Within rev-vdW-DF2, the surface reaction NO(ads) → N(ads) + O(ads) on Co/Si-terminated CoSi(100) is found to have a N-O distance in the transition state (breaking bond) of 1.62 Å, a magnitude of the transition state's imaginary frequency (rigid slab) of 367 cm-1, a net Bader charge on the adsorbate in the transition state of -1.90 e and a zero-point correction to the forward barrier of -0.07 eV.
Within ωB97X-D3(BJ), the transition state of the gas-phase reaction Si(CH3)3(NHSi(CH3)3) + Si(NH2)4 → Si(CH3)3(NHSi(NH2)3) + Si(CH3)3(NH2) (singlet path; second reactant: a molecular model of an amino group; surface modeled: silicon nitride) is found to have a H-N distance (forming bond) of 1.11 Å and a H-N Mayer bond order (forming bond) of 0.67.
the Σ5 (310)[001] symmetrical tilt grain boundary of CsCl-type RuAl with interstitial fluorine (1.18 solute atoms/nm²) was studied in GGA-PBEsol (remark: not checked against measurements), where its segregation energy from the same sort of site in bulk RuAl (negative if bound) (most stable site) equals -2.66 eV.
Within DD-PBE0, the N_O defect in a-Ga-Zn-O (Ga/Zn = 1/1) (where the host O had one 1.91 Å bond to Ga and three bonds to Zn of 1.98, 2.00 and 2.02 Å) (remark: a learned potential made the glass; not checked against measurements, and a related check on crystals missed; a single hole may be bound too weakly; one site in one model) is found to have a transition level below conduction band (+1/0) of 1.23 eV, a transition level below conduction band (0/-1) of 1.57 eV, a transition level above valence band (+1/0) of 2.58 eV and a transition level above valence band (0/-1) of 2.25 eV.
A Ga atom (neighbours O at 1.80, 1.82 and 1.84 Å; H at 1.71 Å; nearest metal Zn at 2.89 Å; 1.71 Å from the defect) at an O vacancy holding one H (charge +1; as H on metal; the missing O was bonded to 1 Ga and 2 Zn; nearest metals Zn at 1.9 Å, Ga at 1.9 Å, Zn at 2.3 Å, Zn at 3.5 Å and In at 3.6 Å) in In-Ga-Zn oxide (amorphous, 1:1:4 metal atomic ratio) was studied in LAK ΔSCF on r2SCAN geometries (remark: not checked against measurements; a learned potential made the glass; without the cell's charged background, about 0.2 eV higher per unit of positive charge), where its core-level Ga 2p binding-energy shift (relative to its element's mean in the defect-free film) equals 0.05 eV.
A Si–Ge defect pair (Si_i–Ge_Si) in diamond cubic silicon (charge +1, spin 1/2, about Cs symmetry, nucleus: Si with 4 Si at 2.35 to 2.46 Å and 1 Ge at 2.43 Å, 2.42 Å from the atom with the most spin) was studied in HSE (remark: this charge is never the stable one; the isotropic part lacks core polarization), where its principal ²⁹Si hyperfine value (smallest in size) equals -40.8 MHz, its principal ²⁹Si hyperfine value (middle in size) equals -41.8 MHz and its principal ²⁹Si hyperfine value (largest in size) equals -49.0 MHz.
Within r2SCAN+rVV10, Ta/1H-MoTe2 free-standing monolayer with one Te2 double vacancy, both Te atoms of a column removed (one Ta atom) (remark: this method missed its lab check) is found to have a binding energy (at its deepest site, against the free atom, positive if bound) of 6.94 eV, an energy relative to the free atom (at the transition state for passing through) of -5.99 eV, an energy relative to bulk Ta (at its deepest site) of 1.37 eV, an energy relative to bulk Ta (at the transition state for passing through) of 2.31 eV, an energy relative to an adatom on the pristine sheet (at its deepest site) of -4.49 eV and an energy relative to an adatom on the pristine sheet (at the transition state for passing through) of -3.55 eV.
Within r2SCAN+rVV10//rev-vdW-DF2, the reaction Ti(N(CH3)2)2(NH3)Cl* → Ti(N(CH3)2)2(NH3)* + Cl* on N/Ti-terminated TiN(100) (remark: the same calculation in rev-vdW-DF2 missed its lab check) is found to have an activation barrier from the adsorbed reactant of 0.84 eV.
Within optB86b-vdW on r2SCAN geometries, a neutral vanadium monovacancy (v_V) in vanadium nitride (VN) (space group P-6m2) (remark: not checked against measurements) is found to have a formation energy (against bulk V) of 4.69 eV.
2H-WS2 (P63/mmc) with Ta on 4.17% of the W sites (7.7×10²⁰ cm⁻³) (bulk layered crystal, periodic array of neutral dopants, at the undoped r2SCAN+rVV10 lattice, no spin-orbit coupling) was studied in TASK on r2SCAN+rVV10 geometries (remark: the same calculation in HSE06 missed its lab check), where its calculated change in the band gap (undoped host with as many holes in jellium) equals 0.005 eV, its optical effective mass (undoped host with as many holes in jellium) equals 0.761 m_e and its unscreened plasma energy (undoped host with as many holes in jellium) equals 1.18 eV.
an unsupported 6-cation-layer HfO2 (100) slab cleaved from the antipolar Pbca phase (planes indexed using lattice constants 10.0, 5.2, 5.0 Å, after adsorption of 2 HCl on each face of the 26 Å² cell) was studied in r2SCAN on r2SCAN+rVV10 geometries (remark: not checked against measurements), where its surface energy (mean of both faces, relative to the crystal and free HCl at 0 K) equals -0.2 J/m2, its energy relative to the bulk monoclinic (P21/c) phase and free HCl at 0 K equals -2.9 meV per cation, its energy of the crystal that it was cut from relative to the bulk monoclinic (P21/c) phase equals 44.1 meV per cation and its energy change from the bare film (per HCl taken up, negative if favorable) equals -1.874 eV.
Within HSE, interstitial H in non-crystalline Ga-Zn oxide of metal ratio Ga:Zn = 1:5 (EF at CBM, ½H2 as reference state, 150-atom structure no. 7) (remark: a learned potential made the glass; the activation energy is too high, to judge by measurements) is found to have a lowest formation energy plus long-range migration barrier (charge +1) of 0.42 eV.
polar orthorhombic (Pca21) ZrO2 with Gd on 6.25% of the cation sites and compensating vacancies on 1.56% of the O sites ((001) thin film under -2% biaxial strain, one quasirandom Zr30Gd2O63 supercell) was studied in r2SCAN+rVV10 (remark: not checked against measurements), where its lattice constant a equals 5.171 Å, its lattice constant b equals 4.986 Å and its lattice constant c equals 5.196 Å.
Within ωB97M-V//ωB97X-D3(BJ), gaseous Ru(allyl)Cl(CO) (name: (allyl)(carbonyl)chlororuthenium) is found to have a ground-state spin multiplicity of 1.
Mg on Si's site next to interstitial H in α-quartz SiO2 (space group P3221) (charge 0, spin 1/2, about C1 symmetry, nucleus: O with 2 Si at 1.61 Å, 2.62 Å from the atom with the most spin) was studied in HSE, where its principal ¹⁷O hyperfine value (smallest in size) equals -3.60 MHz, its principal ¹⁷O hyperfine value (middle in size) equals -3.84 MHz, its principal ¹⁷O hyperfine value (largest in size) equals -11.2 MHz and its core-polarization part of the isotropic ¹⁷O hyperfine coupling equals 1.84 MHz.
Si diffusion via vacancies in nickel monoaluminide (NiAl) (space group Pm-3m) (Al-site species + V_Al pair, chemical-potential range cut off by elemental precipitation or spontaneous vacancies, stability against other compounds not imposed) was studied in RPBE on r2SCAN geometries (remark: the same calculation in r2SCAN missed its lab check; an upper bound; diffusion in real samples may be far faster), where its activation energy of diffusion with equilibrium vacancies (Ni-rich) equals 2.39 eV and its activation energy of diffusion with equilibrium vacancies (Al-rich) equals 3.43 eV.
The reaction MoO2Cl2 → MoOCl2* + O* at a full inhibitor layer of butanoic acid (bound by nPrCOOH → C4H7O* + O* + ½ H2; 3.9 per nm²) on bare Mo(110) (1.54 nm² cell, gas at 10 Pa) was studied in transition-state theory on rev-vdW-DF2//r2SCAN+rVV10 (remark: not checked against measurements; a lower path may exist; from a constrained structure, not a true saddle; the inhibitors move aside, over an unknown barrier; the rate leaves out the wait in a deeper state, so may be far too fast; the top may be a constrained point on the way into the layer; with estimated vibrations), where its Arrhenius activation energy of the reaction from the adsorbed state (400 °C) equals 0.81 eV, its log10 of the rate constant of the reaction from the adsorbed state in s⁻¹ (400 °C) equals 7.8, its log10 of the reverse rate constant in s⁻¹ (400 °C) equals 0.2 and its log10 of the reaction probability per collision (400 °C) equals -4.9.
Within r2SCAN+rVV10, tetrakis(dimethylamido)hafnium adsorbed on a full inhibitor layer of (dimethylamino)trimethylsilane (bound by SiMe3(NMe2) + H* → SiC3H9* + C2H7N; 3.4 per nm²) on a-InGaZnO4 with a surface OH coverage of 6.9 per nm² (A = 1.16 nm² per cell) (remark: not checked against measurements; one patch of a glass that a learned potential made; the slab has a lower form) is found to have a molecular adsorption energy (negative if bound) of -0.61 eV.
Within r2SCAN+rVV10, polar orthorhombic Hf0.5Zr0.5O2 containing Sn on 6.25% of cation sites and uncompensated V_O on 3.12% of O sites (zero pressure, one Hf15Zr15Sn2O62 SQS) is found to have a volume per cation site of 33.63 Å³ and a mean polar displacement of the anions from their fluorite sites of 0.275 Å.
Within r²SCAN, a Ga atom (bonded to 5 O; 2.69 Å from the defect) at an O vacancy holding one H (charge -1; as H on metal; the missing O was bonded to 3 In and 1 Ga; nearest metals Ga at 1.3 Å, In at 1.7 Å, In at 2.6 Å, In at 2.6 Å and In at 3.7 Å) in amorphous In-Ga mixed oxide with a molar In-to-Ga ratio of 3:1 (remark: not checked against measurements; a learned potential made the glass; metals trap two of the electrons, and in HSE06 such forms are almost never as stable as charge +1; without the cell's charged background, about 0.2 eV higher per unit of positive charge; with the core hole its sign may differ) is found to have an initial-state Ga 1s binding-energy shift (relative to its element's mean in the defect-free film) of 0.23 eV and an initial-state Ga 1s binding-energy shift (relative to the same atom without the defect) of 0.03 eV.
Re2C (space group P63/mmc) was studied in r2SCAN + spin-orbit coupling (remark: not checked against measurements), where its ballistic conductance per area (across the (0001) plane) equals 0.885 ×10¹⁵ S/m², its ballistic conductance per area (across the (10-10) plane) equals 0.505 ×10¹⁵ S/m², its ballistic conductance per area (across the (11-20) plane) equals 0.501 ×10¹⁵ S/m², its ballistic conductance per area (across the (10-11) plane) equals 0.560 ×10¹⁵ S/m² and its ballistic conductance per area (mean over all planes) equals 0.675 ×10¹⁵ S/m².
Pt on Ni's site in MnP-type NiSi (space group Pnma) was studied in GGA-PBEsol (remark: not checked against measurements), where its lowest principal value of the elastic dipole (positive if it expands the crystal) equals 7.5 eV, its middle principal value of the elastic dipole (positive if it expands the crystal) equals 7.9 eV and its highest principal value of the elastic dipole (positive if it expands the crystal) equals 8.5 eV.
Within RPBE//rev-vdW-DF2, RhCl(CO)2 adsorbed on Rh(111) already carrying 6.0 NH adsorbates per square nanometre (in-plane cell area 1.01 nm²) (remark: the same calculation in rev-vdW-DF2 missed its lab check on clean surfaces; the layer rearranges into a higher form than its reference, and a lower one may exist) is found to have an adsorption energy (negative if bound) of -1.48 eV and a change in adsorption energy from the clean surface (positive if weaker) of 0.44 eV.
Within r2SCAN with semicore states, an O atom (bonded to 3 Ga at 1.84 to 1.94 Å) in amorphous Ga-Zn mixed oxide with a molar Ga-to-Zn ratio of 5:1 (defect-free quenched configuration #2) (remark: such values missed their lab check; a learned potential made the glass) is found to have a quadrupole coupling C_Q of ¹⁷O of 4.40 MHz.